Computed values

DFT (PBEsol) gives face-centered cubic nickel an electronic density of states near the Fermi level (within about 0.2 eV) of 1.673 states/eV per atom, a ⟨vF⟩ of 2.792 10⁵ m/s, a spin polarization ratio near the Fermi energy of -79.81 %, a shear modulus (VRH average) of 106.0 GPa, an E_Hill of 275.2 GPa and a single-crystal elastic constant C11 of 313.5 GPa. Experiment gives Ni (Fm-3m) a shear modulus of 76 GPa (electroformed), a Young's modulus of 210 GPa (fcc) and a C11 of 250 GPa (rounded values).
DFT (PBEsol) gives trigonal GST-124 an electronic density of states near the Fermi level (within about 0.2 eV) of 0.307 states/eV per atom.
DFT (PBEsol) predicts that the Pd-Co-Ga-Al compound PdCoGaAl (P4mm) (at p = 6 GPa) has an electronic density of states near the Fermi level (within about 0.2 eV) of 0.456 states/eV per atom, a ⟨vF⟩ of 5.195 10⁵ m/s, a spin polarization ratio near the Fermi energy of 13.98 % and a largest local magnetic moment (spin contribution) of 0.450 μ_B.
DFT (r2SCAN) gives B2 AlRu (-3% uniaxial deformation along [111]) an electronic density of states near the Fermi level (within about 0.2 eV) of 0.728 states/eV per atom, a ⟨vF⟩ of 5.948 10⁵ m/s, a strain energy per atom of 14.35 meV atom⁻¹ and an applied uniaxial stress (σ > 0 for tension) of -11.95 GPa.
DFT (PBE) gives Co₂NiSi₆ (cobalt nickel silicide) (P3̄m1) (biaxial ε∥ = -1%, (0001) plane) an electronic density of states near the Fermi level (within about 0.2 eV) of 0.215 states/eV per atom.
DFT (PBE) gives ZnAl2SiO6 (P4/mmm) an electronic density of states near the Fermi level (within about 0.2 eV) of 0.142 states/eV per atom.
DFT (LDA) predicts that SnCd4S4Se (R3m) (on the lattice of SnGe4S4Se) has an electronic density of states near the Fermi level (within about 0.2 eV) of 0.123 states/eV per atom.
PBE+D3(BJ) gives titanium(IV) sulfide (TiS₂) (P3̄m1) (biaxial ε∥ = -1.5%, (0001) plane) an electronic density of states near the Fermi level (within about 0.2 eV) of 0.205 states/eV per atom, a ⟨vF⟩ of 3.735 10⁵ m/s, a strain energy per atom of 4.947 meV atom⁻¹ and an average in-plane stress (σxx + σyy)/2 (tensile > 0) of -2.701 GPa.
DFT (PBEsol) predicts that Co₄HfNbSi₄ (cobalt hafnium niobium silicide) (Cmmm) has an electronic density of states near the Fermi level (within about 0.2 eV) of 0.499 states/eV per atom.
vdW-DF-C09 predicts that the Ni-Fe compound NiFe₂ (Fm3̄m) has an electronic density of states near the Fermi level (within about 0.2 eV) of 1.122 states/eV per atom, a ⟨vF⟩ of 2.567 10⁵ m/s, a spin polarization ratio near the Fermi energy of -70.99 % and a largest local magnetic moment (spin contribution) of 2.789 μ_B.
DFT (r2SCAN) predicts that Ta2F (C2/m) has an electronic density of states near the Fermi level (within about 0.2 eV) of 0.555 states/eV per atom and a ⟨vF⟩ of 5.328 10⁵ m/s.
LAK gives the Th-Hg compound ThHg₂ (P6₃/mmc) (biaxial ε∥ = -2.4%, (101̄0) plane) an electronic density of states near the Fermi level (within about 0.2 eV) of 0.309 states/eV per atom.
DFT (LDA) predicts that NbMoSSe₃ (P3m1) has an electronic density of states near the Fermi level (within about 0.2 eV) of 0.469 states/eV per atom.
DFT (PBEsol) gives Li₃TlTe₃ (lithium thallium telluride) (Pm3̄m) (biaxial ε∥ = -0.5%, (111) plane) an electronic density of states near the Fermi level (within about 0.2 eV) of 0.440 states/eV per atom.
DFT (PBEsol) gives La₂TiGaO₆ (lanthanum titanium gallium oxide) (P4/mmm) an electronic density of states near the Fermi level (within about 0.2 eV) of 0.342 states/eV per atom, a spin polarization ratio near the Fermi energy of 40.45 % and a largest local magnetic moment (spin contribution) of 0.387 μ_B.
rev-vdW-DF2 predicts that Pt₂SSe₃ (Cm) (remark: doubtful) has an electronic density of states near the Fermi level (within about 0.2 eV) of 0.182 states/eV per atom.